franklinite (ZnFe2O4) was studied in r²SCAN+U with the gap of HSE06, with independent particles, where its optical constant k of the film at 248 nm equals 0.78 and its film RI at 248 nm equals 2.58.
Within r²SCAN+U with the gap of HSE06, with independent particles, NiIrSbO6 (space group P42nm) is found to have an optical constant k of the film at 248 nm of 0.60 and a film RI at 248 nm of 2.23.
Within r²SCAN+U with the gap of HSE06, with independent particles, RbMoO(PO4)Cl (space group P4/nmm) is found to have an optical constant k of the film at 248 nm of 0.28 and a film RI at 248 nm of 1.98.
Nb3AsTe3 (space group P63/m) was studied in r²SCAN+rVV10, with independent particles, where its optical constant k of the film at 248 nm equals 2.20 and its film RI at 248 nm equals 2.43.
Within r²SCAN, with independent particles, Nd2Ni2Cl (space group P63/mmc) is found to have an optical constant k of the film at 248 nm of 1.55 and a film RI at 248 nm of 1.35.
Ca3RuO6 (space group R-3) was studied in r²SCAN, with independent particles, where its optical constant k of the film at 248 nm equals 0.05 and its film RI at 248 nm equals 2.08.
lautite (CuAsS) was studied in r²SCAN, with independent particles, where its optical constant k of the film at 248 nm equals 1.08 and its film RI at 248 nm equals 2.10.
Sb4SeS2 (space group R-3m) was studied in r²SCAN+D4, with independent particles, where its optical constant k of the film at 248 nm equals 2.62 and its film RI at 248 nm equals 1.21.
Within r²SCAN with the gap of HSE06, with independent particles, Li5Cu2Ni3O10 (space group P-1) is found to have an optical constant k of the film at 248 nm of 1.53 and a film RI at 248 nm of 1.72.
Within r²SCAN with the gap of HSE06, with independent particles, Sr2Ru3O8 (space group C2/m) is found to have an optical constant k of the film at 248 nm of 0.79 and a film RI at 248 nm of 2.51.
Within r²SCAN, with independent particles, Na12Hg (space group Im-3) is found to have an optical constant k of the film at 248 nm of 0.65 and a film RI at 248 nm of 0.20.
Within r²SCAN+U with the gap of HSE06, with independent particles, alpha-Cu3V2O8 (space group P-1) is found to have an optical constant k of the film at 248 nm of 0.54 and a film RI at 248 nm of 2.54.
Within r²SCAN+U with the gap of HSE06, with independent particles, tetragonal Ba2YCu3O6 is found to have an optical constant k of the film at 248 nm of 0.37 and a film RI at 248 nm of 2.49.
Within r²SCAN with the gap of HSE06, with independent particles, Er7FeI12 (space group R-3) is found to have an optical constant k of the film at 248 nm of 0.89 and a film RI at 248 nm of 2.26.
NaPTeO5 (space group P-1) was studied in r²SCAN with the gap of HSE06, with independent particles, where its optical constant k of the film at 248 nm equals 0.01 and its film RI at 248 nm equals 2.19.